Computed values

Compound, Symmetry, Theory, Result
Ta3Rh2Ir, P4/mmm, DFT-r2SCAN, bare plasma frequency ωpl 7.20 eV; square root of the mean-square Fermi velocity 6.62 ×10⁵ m/s; λ × ρ0 6.58 ×10⁻¹⁶ Ω m²; smallest intraband plasma frequency 6.95 eV; highest plasma frequency ωp in any direction 7.31 eV; resistivity scaling figure of merit ρλ for the best axis 6.22 ×10⁻¹⁶ Ω m²
Pt2Al, Pmma, DFT-r2SCAN, bare plasma frequency ωpl 1.91 eV; square root of the mean-square Fermi velocity 3.46 ×10⁵ m/s; λ × ρ0 50.2 ×10⁻¹⁶ Ω m²; smallest intraband plasma frequency 1.67 eV; highest plasma frequency ωp in any direction 2.10 eV; resistivity scaling figure of merit ρλ for the best axis 40.6 ×10⁻¹⁶ Ω m²
Eu2CoAl4Ge2, I4/mmm, DFT-r2SCAN, bare plasma frequency ωpl 2.24 eV; square root of the mean-square Fermi velocity 2.63 ×10⁵ m/s; λ × ρ0 28.6 ×10⁻¹⁶ Ω m²; smallest intraband plasma frequency 0.79 eV; highest plasma frequency ωp in any direction 2.69 eV; resistivity scaling figure of merit ρλ for the best axis 20.0 ×10⁻¹⁶ Ω m²
Nb3VC2P2, P3m1, DFT-r2SCAN, bare plasma frequency ωpl 4.44 eV; square root of the mean-square Fermi velocity 5.13 ×10⁵ m/s; λ × ρ0 13.5 ×10⁻¹⁶ Ω m²; smallest intraband plasma frequency 4.39 eV; highest plasma frequency ωp in any direction 4.47 eV; resistivity scaling figure of merit ρλ for the best axis 13.1 ×10⁻¹⁶ Ω m²
LaYIrPd, F-43m, DFT-r2SCAN, bare plasma frequency ωpl 5.09 eV; square root of the mean-square Fermi velocity 6.30 ×10⁵ m/s; λ × ρ0 12.3 ×10⁻¹⁶ Ω m²
Sr2Ag3GaGe4, P-4m2, DFT-r2SCAN, bare plasma frequency ωpl 4.25 eV; square root of the mean-square Fermi velocity 7.03 ×10⁵ m/s; λ × ρ0 20.8 ×10⁻¹⁶ Ω m²; smallest intraband plasma frequency 2.02 eV; highest plasma frequency ωp in any direction 5.00 eV; resistivity scaling figure of merit ρλ for the best axis 15.5 ×10⁻¹⁶ Ω m²
La6AsTe3S2, C2/m, r²SCAN+rVV10, bare plasma frequency ωpl 2.57 eV; square root of the mean-square Fermi velocity 4.30 ×10⁵ m/s; λ × ρ0 34.0 ×10⁻¹⁶ Ω m²; smallest intraband plasma frequency 1.82 eV; highest plasma frequency ωp in any direction 2.90 eV; resistivity scaling figure of merit ρλ for the best axis 27.8 ×10⁻¹⁶ Ω m²
Ba2ZnSn7, P-4m2, DFT-r2SCAN, bare plasma frequency ωpl 4.61 eV; square root of the mean-square Fermi velocity 8.08 ×10⁵ m/s; λ × ρ0 20.5 ×10⁻¹⁶ Ω m²; smallest intraband plasma frequency 1.19 eV; highest plasma frequency ωp in any direction 5.58 eV; resistivity scaling figure of merit ρλ for the best axis 14.3 ×10⁻¹⁶ Ω m²
BaAu2Zn4, Pnma, DFT-r2SCAN, bare plasma frequency ωpl 3.71 eV; square root of the mean-square Fermi velocity 5.48 ×10⁵ m/s; λ × ρ0 21.3 ×10⁻¹⁶ Ω m²; smallest intraband plasma frequency 2.70 eV; highest plasma frequency ωp in any direction 4.91 eV; resistivity scaling figure of merit ρλ for the best axis 12.5 ×10⁻¹⁶ Ω m²
CaMgPd2In4, Amm2, DFT-r2SCAN, bare plasma frequency ωpl 4.82 eV; square root of the mean-square Fermi velocity 7.59 ×10⁵ m/s; λ × ρ0 17.2 ×10⁻¹⁶ Ω m²; smallest intraband plasma frequency 4.24 eV; highest plasma frequency ωp in any direction 5.50 eV; resistivity scaling figure of merit ρλ for the best axis 13.7 ×10⁻¹⁶ Ω m²
Sr2NiIrGe2, Ibam, r²SCAN+rVV10, bare plasma frequency ωpl 2.84 eV; square root of the mean-square Fermi velocity 3.97 ×10⁵ m/s; λ × ρ0 25.7 ×10⁻¹⁶ Ω m²; smallest intraband plasma frequency 2.44 eV; highest plasma frequency ωp in any direction 3.44 eV; resistivity scaling figure of merit ρλ for the best axis 17.8 ×10⁻¹⁶ Ω m²
Y3InO, P4/nmm, DFT-r2SCAN, bare plasma frequency ωpl 1.82 eV; square root of the mean-square Fermi velocity 3.06 ×10⁵ m/s; λ × ρ0 49.7 ×10⁻¹⁶ Ω m²; smallest intraband plasma frequency 1.66 eV; highest plasma frequency ωp in any direction 1.89 eV; resistivity scaling figure of merit ρλ for the best axis 45.5 ×10⁻¹⁶ Ω m²
Mo6Fe7, R-3m, DFT-r2SCAN, bare plasma frequency ωpl 2.03 eV; square root of the mean-square Fermi velocity 1.45 ×10⁵ m/s; λ × ρ0 19.2 ×10⁻¹⁶ Ω m²; smallest intraband plasma frequency 1.77 eV; highest plasma frequency ωp in any direction 2.15 eV; resistivity scaling figure of merit ρλ for the best axis 17.3 ×10⁻¹⁶ Ω m²
La6RuPd2, P21/c, DFT-r2SCAN, bare plasma frequency ωpl 1.77 eV; square root of the mean-square Fermi velocity 1.96 ×10⁵ m/s; λ × ρ0 33.4 ×10⁻¹⁶ Ω m²; smallest intraband plasma frequency 1.61 eV; highest plasma frequency ωp in any direction 1.93 eV; resistivity scaling figure of merit ρλ for the best axis 28.1 ×10⁻¹⁶ Ω m²
Zr3AuS, Cmcm, DFT-r2SCAN, bare plasma frequency ωpl 2.83 eV; square root of the mean-square Fermi velocity 2.67 ×10⁵ m/s; λ × ρ0 18.2 ×10⁻¹⁶ Ω m²; smallest intraband plasma frequency 1.92 eV; highest plasma frequency ωp in any direction 3.75 eV; resistivity scaling figure of merit ρλ for the best axis 11.5 ×10⁻¹⁶ Ω m²
NiRu2Pt8, C2/m, DFT-r2SCAN, bare plasma frequency ωpl 3.97 eV; square root of the mean-square Fermi velocity 2.77 ×10⁵ m/s; λ × ρ0 9.78 ×10⁻¹⁶ Ω m²; smallest intraband plasma frequency 3.66 eV; highest plasma frequency ωp in any direction 4.18 eV; resistivity scaling figure of merit ρλ for the best axis 8.75 ×10⁻¹⁶ Ω m²
SrPdAl, Pnma, DFT-r2SCAN, bare plasma frequency ωpl 3.66 eV; square root of the mean-square Fermi velocity 5.14 ×10⁵ m/s; λ × ρ0 20.1 ×10⁻¹⁶ Ω m²; smallest intraband plasma frequency 2.63 eV; highest plasma frequency ωp in any direction 4.81 eV; resistivity scaling figure of merit ρλ for the best axis 11.8 ×10⁻¹⁶ Ω m²
Sc4Mg3Rh, P4/mmm, DFT-r2SCAN, bare plasma frequency ωpl 3.63 eV; square root of the mean-square Fermi velocity 3.70 ×10⁵ m/s; λ × ρ0 15.1 ×10⁻¹⁶ Ω m²; smallest intraband plasma frequency 3.35 eV; highest plasma frequency ωp in any direction 3.76 eV; resistivity scaling figure of merit ρλ for the best axis 14.7 ×10⁻¹⁶ Ω m²
Mg3Au2Zn2P4, P-3m1, DFT-r2SCAN, bare plasma frequency ωpl 1.94 eV; square root of the mean-square Fermi velocity 4.93 ×10⁵ m/s; λ × ρ0 69.8 ×10⁻¹⁶ Ω m²; smallest intraband plasma frequency 1.16 eV; highest plasma frequency ωp in any direction 2.23 eV; resistivity scaling figure of merit ρλ for the best axis 56.3 ×10⁻¹⁶ Ω m²
MgZr2Ti, P4/mmm, DFT-r2SCAN, bare plasma frequency ωpl 3.33 eV; square root of the mean-square Fermi velocity 3.20 ×10⁵ m/s; λ × ρ0 16.0 ×10⁻¹⁶ Ω m²; smallest intraband plasma frequency 3.00 eV; highest plasma frequency ωp in any direction 3.48 eV; resistivity scaling figure of merit ρλ for the best axis 14.1 ×10⁻¹⁶ Ω m²
Mg2Pd2Al, C2/c, DFT-r2SCAN, bare plasma frequency ωpl 4.64 eV; square root of the mean-square Fermi velocity 7.24 ×10⁵ m/s; λ × ρ0 18.5 ×10⁻¹⁶ Ω m²; smallest intraband plasma frequency 3.54 eV; highest plasma frequency ωp in any direction 6.10 eV; resistivity scaling figure of merit ρλ for the best axis 12.0 ×10⁻¹⁶ Ω m²
BaCaLa2Se4, P2/m, r²SCAN+rVV10, bare plasma frequency ωpl 3.58 eV; square root of the mean-square Fermi velocity 5.64 ×10⁵ m/s; λ × ρ0 22.8 ×10⁻¹⁶ Ω m²; smallest intraband plasma frequency 3.34 eV; highest plasma frequency ωp in any direction 3.74 eV; resistivity scaling figure of merit ρλ for the best axis 21.6 ×10⁻¹⁶ Ω m²
Hf4Al3, P6/mmm, DFT-r2SCAN, bare plasma frequency ωpl 3.57 eV; square root of the mean-square Fermi velocity 5.30 ×10⁵ m/s; λ × ρ0 21.6 ×10⁻¹⁶ Ω m²; smallest intraband plasma frequency 2.82 eV; highest plasma frequency ωp in any direction 4.72 eV; resistivity scaling figure of merit ρλ for the best axis 12.5 ×10⁻¹⁶ Ω m²
K3CaPu2O6, C2/m, r²SCAN+U, bare plasma frequency ωpl 0.48 eV; square root of the mean-square Fermi velocity 0.72 ×10⁵ m/s; λ × ρ0 183 ×10⁻¹⁶ Ω m²; smallest intraband plasma frequency 0.10 eV; highest plasma frequency ωp in any direction 0.80 eV; resistivity scaling figure of merit ρλ for the best axis 68.6 ×10⁻¹⁶ Ω m²
NiTiS2, Pnma, DFT-r2SCAN, bare plasma frequency ωpl 0.45 eV; square root of the mean-square Fermi velocity 1.96 ×10⁵ m/s; λ × ρ0 530 ×10⁻¹⁶ Ω m²; smallest intraband plasma frequency 0.38 eV; highest plasma frequency ωp in any direction 0.51 eV; resistivity scaling figure of merit ρλ for the best axis 461 ×10⁻¹⁶ Ω m²
Sc4Mg3In, R-3m, DFT-r2SCAN, bare plasma frequency ωpl 2.90 eV; square root of the mean-square Fermi velocity 2.72 ×10⁵ m/s; λ × ρ0 17.6 ×10⁻¹⁶ Ω m²; smallest intraband plasma frequency 2.88 eV; highest plasma frequency ωp in any direction 2.90 eV; resistivity scaling figure of merit ρλ for the best axis 17.3 ×10⁻¹⁶ Ω m²
Y3MgAgAu2Ga2, Amm2, DFT-r2SCAN, bare plasma frequency ωpl 3.78 eV; square root of the mean-square Fermi velocity 4.86 ×10⁵ m/s; λ × ρ0 18.1 ×10⁻¹⁶ Ω m²; smallest intraband plasma frequency 2.52 eV; highest plasma frequency ωp in any direction 5.37 eV; resistivity scaling figure of merit ρλ for the best axis 9.06 ×10⁻¹⁶ Ω m²
Y7Ru2Te2, Imm2, DFT-r2SCAN, bare plasma frequency ωpl 1.51 eV; square root of the mean-square Fermi velocity 2.15 ×10⁵ m/s; λ × ρ0 51.4 ×10⁻¹⁶ Ω m²; smallest intraband plasma frequency 1.08 eV; highest plasma frequency ωp in any direction 1.79 eV; resistivity scaling figure of merit ρλ for the best axis 40.5 ×10⁻¹⁶ Ω m²
Rb3ZnSn4, Pmmn, DFT-r2SCAN, bare plasma frequency ωpl 2.22 eV; square root of the mean-square Fermi velocity 4.55 ×10⁵ m/s; λ × ρ0 47.7 ×10⁻¹⁶ Ω m²; smallest intraband plasma frequency 0.72 eV; highest plasma frequency ωp in any direction 3.02 eV; resistivity scaling figure of merit ρλ for the best axis 23.5 ×10⁻¹⁶ Ω m²
LiSc2Mg5, I4/mmm, DFT-r2SCAN, bare plasma frequency ωpl 4.85 eV; square root of the mean-square Fermi velocity 5.61 ×10⁵ m/s; λ × ρ0 12.3 ×10⁻¹⁶ Ω m²; smallest intraband plasma frequency 4.51 eV; highest plasma frequency ωp in any direction 5.00 eV; resistivity scaling figure of merit ρλ for the best axis 11.5 ×10⁻¹⁶ Ω m²
PdPtAu14, Amm2, DFT-r2SCAN, bare plasma frequency ωpl 6.92 eV; square root of the mean-square Fermi velocity 10.4 ×10⁵ m/s; λ × ρ0 11.1 ×10⁻¹⁶ Ω m²; smallest intraband plasma frequency 6.24 eV; highest plasma frequency ωp in any direction 7.50 eV; resistivity scaling figure of merit ρλ for the best axis 9.72 ×10⁻¹⁶ Ω m²
YZr3Ru4, R-3m, DFT-r2SCAN, bare plasma frequency ωpl 5.03 eV; square root of the mean-square Fermi velocity 8.06 ×10⁵ m/s; λ × ρ0 16.4 ×10⁻¹⁶ Ω m²; smallest intraband plasma frequency 5.02 eV; highest plasma frequency ωp in any direction 5.04 eV; resistivity scaling figure of merit ρλ for the best axis 16.4 ×10⁻¹⁶ Ω m²